Calculated properties

Q: What does binary-encounter-Bethe (BEB) theory on G0W0 levels//ωB97X-D3(BJ) give for gaseous Mo(C2Me2)(CO)4 (name: (2-butyne)tetracarbonylmolybdenum) (remark: not checked against measurements)?
A: The 8 eV total electron ionisation (EI) cross-section is 0.127 Å², the 10 eV total electron ionisation (EI) cross-section is 1.00 Å², the 12 eV total electron ionisation (EI) cross-section is 2.37 Å², the 15 eV total electron ionisation (EI) cross-section is 4.42 Å², the 20 eV total electron ionisation (EI) cross-section is 10.2 Å² and the 30 eV total electron ionisation (EI) cross-section is 19.0 Å².

Task: estimate the HSE06 on r²SCAN geometries result for an In atom (bonded to 5 O; 3.79 Å from the defect) at interstitial H (charge -1; as H on metal; nearest metals Zn at 1.6 Å, Ga at 1.7 Å, Zn at 3.0 Å, Ga at 3.2 Å and In at 3.3 Å) in amorphous InGaZnO4 cooled from the melt at 3 K/ps (remark: such values missed their lab check, which had only other elements; a learned potential made the glass; usually not the lowest form at this charge).
Answer: ¹¹⁵In NMR quadrupolar coupling parameter C_Q 199 MHz

Task: estimate the r²SCAN result for a Na-for-Zn substitution complexed with a vacant S site in zinc-blende ZnS [F-43m, cubic] (charge -1, atom: Zn with 3 S at 2.36 to 2.45 Å, 2 Zn at 3.00 Å and 1 Na at 3.15 Å, 1.9 Å from the defect).
Answer: ground-state Bader charge of Zn 0.60 e and Zn Bader charge variation ΔQ with respect to the perfect lattice -0.34 e

Q: What does LAK on r²SCAN geometries give for an In atom (with a share of the trapped electrons; neighbours O at 2.16, 2.16 and 2.17 Å; nearest metal Zn at 2.63 Å; 4.05 Å from the defect) at an O vacancy holding one H (charge -1; as H on metal; the missing O was bonded to 1 In, 1 Ga and 1 Zn; nearest metals Ga at 1.7 Å, In at 2.0 Å, Zn at 2.2 Å, Ga at 3.2 Å and Ga at 3.7 Å) in amorphous InGaZnO_x (In/Ga/Zn molar ratio 1/4/1) (remark: such values missed their lab check, which had only other elements; a learned potential made the glass; metals trap two of the electrons, and in HSE06 such forms are almost never as stable as charge +1)?
A: The ¹¹⁵In NMR quadrupolar coupling parameter C_Q is -312 MHz and the electric-field-gradient (EFG) asymmetry η is 0.62.

Task: estimate the r²SCAN on HSE06 geometries result for a N-for-O substitution complexed with a Zn-for-Ga substitution in beta-Ga2O3 [C2/m, monoclinic] (charge +2, spin 1, on the Ga site with 4 O at a mean 1.84 Å and the O site with 3 Ga at a mean 1.91 Å, about C1 symmetry, nucleus: O with 2 Ga at 1.81 to 1.89 Å and 1 Zn at 1.86 Å, 2.96 Å from the atom with the most spin) (remark: the ground state is unsure).
Answer: electric quadrupole interaction constant eQV_zz/h of O-17 6.07 MHz and Voronoi spin population of the atom 0.027 electrons

Task: estimate the HSE result for polar orthorhombic (Pca21) ZrO2 with Sr on 6.25% of the cation sites and Nb on 12.5% of the cation sites (stress-free, one quasi-random Zr26Nb4Sr2O64 cell) (remark: not checked against measurements).
Answer: calculated bandgap energy (counting any defect levels) 4.73 eV

Task: estimate the HSE06 on r²SCAN+rVV10 geometries result for polar o-Hf0.5Zr0.5O2 with 3.12% of the cations replaced by Ba and 1.56% of the O sites left vacant as compensation ((001) film under -3% biaxial strain, one quasirandom Zr16Hf15BaO63 supercell, lowest of the unconstrained polarization-reversal paths found, 32 f.u. reversed).
Answer: calculated bandgap energy (at the transition state) 5.36 eV

Q: What does PBEsol on HSE06 geometries give for a Si dangling bond (backed by three N) with Al in place of the Si (charge 0; 1.8 Å into the amorphous Si3N4 from the interface; nearest its centre are Al at 0.0 Å, N at 1.8 Å and N at 1.8 Å) in a stack of SiO2 film on Si3N4 (remark: atoms' shifts narrowly missed their lab check; one small model of the interface)?
A: The initial-state ΔBE(Si 2p) due to the defect (single atom, lower ΔBE of 2 site types 3.2 Å from defect center) is -0.21 eV, the defect-induced Si 2p XPS binding energy shift in the initial-state approximation for the one atom of the higher-valued of 2 types located 3.2 Å from the center of the defect is -0.14 eV, the initial-state N 1s BE with the defect minus that without it, for one atom 3.3 Å from the defect center is 0.02 eV, the initial-state ΔBE(O 1s) due to the defect (avg. of 2 atoms, 3.4 Å from defect center) is 0.01 eV, the initial-state N 1s BE with the defect minus that without it, for one atom 3.4 Å from the defect center is 0.02 eV and the initial-state N 1s BE with the defect minus that without it, for one atom 3.6 Å from the defect center is -0.01 eV.

Q: What does HSE give for a Mn-for-Ga substitution complexed with a vacant Ga site in GaN (lowest-energy configuration for each charge state) (remark: the spin is unsure; not checked against measurements)?
A: The P_min (q = 0), lowest principal value of the elastic dipole tensor P_ij (P > 0 for expansion) is 0.3 eV, the intermediate eigenvalue of the elastic dipole tensor in charge state 0 (positive for lattice expansion) is 5.0 eV and the elastic dipole tensor, max. principal value (q = 0, > 0 for expansion) is 6.3 eV.

Task: estimate the GGA-PBEsol result for diffusion of the pair of substitutional Al and a vacancy on Ta sites along the Σ7 (21-30) twin boundary in WC-type TaN (remark: not checked against measurements).
Answer: [0001] migration barrier 3.50 eV and [4-510] migration barrier 5.84 eV

Q: What does rev-vdW-DF2 give for the reaction CH3CH2OH* → CH2CH2OH* + H* on Ru(0001) precovered with 2.5 acac per nm² (1.59 nm² cell, acac: acetylacetonate)?
A: The TS C···H distance (bond cleavage) is 1.59 Å, the absolute value of the transition-state imaginary frequency, frozen slab is 889 cm⁻¹, the Bader charge on the adsorbate in the transition state (net) is -0.03 e and the zero-point vibrational energy correction to the forward reaction barrier is -0.13 eV.

Task: estimate the r²SCAN+rVV10 result for 1H-WSe2 monolayer, free-standing, with two side-by-side Se vacancies in the upper Se plane and one Cd atom (remark: this method missed its lab check).
Answer: binding strength at the deepest site, measured from the isolated atom (positive if bound) 0.51 eV, saddle-point energy for permeation relative to the free atom 3.62 eV, E_f at the lowest-energy site (μ_Cd = bulk Cd) 0.82 eV, E_TS for penetration vs. bulk Cd 4.94 eV, ΔE at the most stable site, relative to an adatom on the defect-free sheet -0.28 eV and energy relative to an adatom on the pristine sheet at the transition state for passing through 3.84 eV

Q: What does r²SCAN give for near-interface oxygen vacancy in a-La2O3/a-SiO2 (0.3 Å into the amorphous SiO2 from interface 1, total charge 0, reaction: the O vacancy + H2 → 2 H on its cations) (remark: one path at one site in one model; the H2 is bound to the site; the start is hardly a minimum; not checked against measurements)?
A: The E_a,fwd is 0.03 eV and the energy change of the reaction (products minus reactants) is -0.90 eV.

Q: What does r²SCAN give for a B-for-In substitution complexed with an interstitial H atom in InP (charge +1, C3v symmetry, local vibrational mode: the 9th highest of 10, mostly of atoms other than the defect's H and B, in a phonon gap) (remark: its lab check passed, but had no case like this)?
A: The harmonic frequency ω is 224 cm⁻¹ and the ω_harm (defect H → D) is 222 cm⁻¹.

Task: estimate the r²SCAN result for SiGe (space group F-43m) doped with V to 1.5×10²¹ cm⁻³ (6.25% substitution of Si) (chemically ordered alloy, periodic neutral impurities, r2SCAN lattice of the undoped host, spin-orbit coupling neglected) (remark: not checked against measurements).
Answer: Ē(V d, majority spin, VB) − E_VBM -0.56 eV, bottom of the majority-spin V d level in the valence band (above the valence band edge) -1.64 eV, top of the majority-spin V-d-derived valence-band states above the valence band maximum -0.14 eV, filling of the majority-spin V d level in the valence band 97 % and share on V of the majority-spin V d level in the valence band 56 %

Q: What does r²SCAN give for an O atom (bonded to 1 In and 2 Ga; 2.61 Å from the defect) at interstitial H (charge -1; as H on metal; nearest metals In at 1.8 Å, Ga at 2.5 Å, Ga at 2.7 Å, Ga at 2.9 Å and Ga at 3.0 Å) in non-crystalline In-Ga oxide of metal composition In:Ga = 1:5 (remark: such values missed their lab check; a learned potential made the glass; usually not the lowest form at this charge)?
A: The C_Q(¹⁷O) is 5.80 MHz and the electric-field-gradient (EFG) asymmetry η is 0.48.

Q: What does HISS give for Ga on Sb's site in zinc-blende GaSb [F-43m] (net spin 0 μB at charge 0 and 1 μB at charge -1) (remark: the spin is unsure; such values missed their lab check)?
A: The effective phonon energy ħΩ in charge state 0, along the 0/-1 configuration coordinate is 9 meV, the Franck–Condon energy E_FC in final charge state -1, from the ground-state geometry of initial charge state 0 is 0.62 eV, the Huang–Rhys factor S for relaxation in charge state -1 from the geometry of charge state 0 is 39, the effective phonon energy ħΩ in charge state -1, along the 0/-1 configuration coordinate is 16 meV and the emission FWHM at 0 K for electron capture in charge state 0 is 0.20 eV.

Q: What does PBEsol + SOC + Landauer transport give for the (501)[010] symmetric tilt grain boundary in C11b WSi2 (remark: the same calculation in r2SCAN missed its lab check on pure metals' clean boundaries; sensitive to the cell, as the crystal has few channels)?
A: The specific resistance is 7.68 fΩ m², the 1 − T̄ (T̄ = mean electron transmission probability) is 50.5 % and the Landauer conductance per unit cross-sectional area is 0.06579 ×10¹⁵ S/m².

Task: estimate the r²SCAN with a full core hole result for an O atom (neighbours Ga at 1.77 Å (which has 4 O), Ga at 1.78 Å (4 O); 2.84 Å from the defect) at an O vacancy (charge +2; the missing O was bonded to 3 Ga; nearest metals Ga at 2.2 Å, Ga at 2.4 Å, Ga at 2.5 Å, Ga at 2.5 Å and Ga at 2.8 Å) in non-crystalline Ga-Zn oxide of metal composition Ga:Zn = 5:1 (1 eV broadening, energies calibrated against the measured ZnO peak) (remark: not checked against measurements; a learned potential made the glass; includes a lasting rearrangement of the glass).
Answer: O K-edge absorption cross section at the 1st of 5 peaks 0.90 Mb, O K-edge absorption cross section at the 2nd of 5 peaks 1.02 Mb, oxygen K-edge X-ray absorption cross section at peak 3 of 5 0.49 Mb, σ_peak (O K-edge, peak 4 of 5) 0.45 Mb and σ_peak (O K-edge, peak 5 of 5) 0.39 Mb

Q: What does RPBE//r²SCAN+rVV10 give for the etch step *AlBr + HBr(g) → *AlBr-Br + H (on 1 N), where Br is shared with Al (HBr splitting its H-Br bond; once the site has reacted with 1 HBr) on AlN(10-10) (clean surface) (cell area 0.93 nm²) (remark: not checked against measurements)?
A: The initial-state adsorption energy E_ad (negative for binding) is -0.37 eV.

Q: What does LC-ωPBE-D3(BJ)/SMD//B3LYP-D4 with no outer waters give for the aqueous conversion of [Mo(OH)4(H2O)2] and H4SiO4 into [Mo(H3SiO4)(OH)3(H2O)] with elimination of 2 H2O (ligand, in any protonation state: silicate) (remark: not checked against measurements, and ωB97M-V/SMD's mean absolute error on binding constants is 9.3 log units)?
A: The log10 equilibrium constant (25 °C) is 4.8.

Q: What does GGA-PBEsol give for the band of the Ge-Si stretch of SiH3 bonded to Ge (one mode per cell) at the reacting site after the step SiH4(g) → SiH3* + H* (at the two atoms of one dimer (bare Ge and bare Ge)) on Ge(001)-(2×1) slab with the remaining surface sites passivated by chlorine (2.6 nm² surface cell) (remark: the product may have lower forms)?
A: The harmonic frequency ω is 333 cm⁻¹.

Q: What does TASK give for an O vacancy with 2 N in place of 2 O beside it near the interface of amorphous SiO2 on β-Ga2O3(-201) (interface 1, 1.0 Å deep in β-Ga2O3) (remark: one site in one model; a metastable level in HSE06; the defect moves or rebonds away from this site; includes a wider rearrangement of the stack; the same calculation in HSE06 missed its lab check)?
A: The (+2/+1) trap energy level above the β-Ga2O3 valence band (E_T − E_V) is 1.00 eV.

Task: estimate the PBE0-D3(BJ)/SMD//B3LYP-D4 with no outer waters result for the aqueous conversion of [WF2(OH)3(H2O)]⁻ (octahedral, triplet) to [WF2(OH)3]⁻ (trigonal bipyramidal, triplet) (balanced by liquid water) (remark: not checked against measurements).
Answer: standard Gibbs free energy change at 25 °C -6.8 kJ/mol

Task: estimate the r²SCAN on r²SCAN+rVV10 geometries result for the reaction Ge-Se + H2O → Ge-OH + H-Se of one molecule with one Ge-Se bond in a-GeSe2 (at one 2.4 Å bond picked for a low product, with the attacked Ge bonded to 4 Se, and the leaving Se to 1 Se and 1 Ge at an angle of 108° to the bond) (remark: not checked against measurements; a learned potential made the glass).
Answer: relative energy ΔE of the reactant complex (free gas + empty glass = 0) -0.02 eV

Task: estimate the transition-state theory on r²SCAN+rVV10 result for the reaction Fe(CO)5 → Fe(CO)4* + CO (neutral ligand's displacement) on monoclinic HfO2(-111) ALD starting surface with 2.3 terminal hydroxyls and 2.3 bridging hydroxyls (OH) per nm² (1.31 nm² supercell) (remark: not checked against measurements).
Answer: log10[k(300 °C)/s⁻¹], starting from the adsorbed state 1.3 and log10[k(400 °C)/s⁻¹], starting from the adsorbed state 3.1

Task: estimate the RPBE on r²SCAN geometries result for V on Ir's site in IrO2 [P42/mnm] (rich limits set by the pure elements or spontaneous vacancies, ignoring other compounds) (remark: not checked against measurements).
Answer: defect formation energy of dissolved V, Ir-rich chemical potentials, bulk V reference -4.61 eV and defect formation energy of dissolved V, O-rich chemical potentials, bulk V reference -6.44 eV

Task: estimate the r²SCAN result for vacancy-mediated Re diffusion in orthorhombic Mo2C [Pbcn, orthorhombic] (Mo-site substitution plus Mo vacancy, a < c < b cell convention) (remark: not checked against measurements).
Answer: impurity–vacancy binding energy (positive if attractive) 0.22 eV

Task: estimate the LAK on r²SCAN geometries result for a Zn atom (bonded to 5 O at 1.92 to 2.23 Å) in amorphous InGaZnO_x (In/Ga/Zn molar ratio 2/3/1) (quenched, defect-free, sample ID 5) (remark: such values missed their lab check; a learned potential made the glass).
Answer: ⁶⁷Zn quadrupolar coupling constant C_Q 22.5 MHz

Q: What does rev-vdW-DF2 with HSE06 band edges give for a Pb-for-Cu substitution in cuprite Cu2O (atoms exchanged with reservoirs of the pure elements) (remark: not converged with the cell's size; not checked against measurements)?
A: The formation energy with the Fermi level at midgap is 0.62 eV and the most stable charge state with the Fermi level at midgap is 1 e.

Task: estimate the r²SCAN+rVV10 result for the ligand transfer F* + B(CH3)3 → CH3* + BF(CH3)2, which hands CH3 to the added Al atom (originally bonded to 5 F) on α-AlF3(01-12) with one added AlF3 unit (1.92 nm² cell) (remark: this method missed its lab check on barriers; a higher saddle may lie on the way; the saddle covers only a later part of the step).
Answer: E(TS) − E(adsorbed state) 1.40 eV, TS energy relative to separated reactants 0.67 eV and effective barrier including desorption, defined as the largest rise from any state to a later state 1.40 eV

Task: estimate the LAK on r²SCAN geometries result for an O atom (bonded to 3 In and 1 Zn; 2.27 Å from the defect) at interstitial H (charge +1; as a hydroxyl; nearest metals Zn at 2.4 Å, In at 2.6 Å, Zn at 2.8 Å, In at 2.9 Å and In at 2.9 Å) in amorphous In-Zn oxide (In:Zn = 2:1) (remark: such values missed their lab check; a learned potential made the glass).
Answer: C_Q(¹⁷O) 1.98 MHz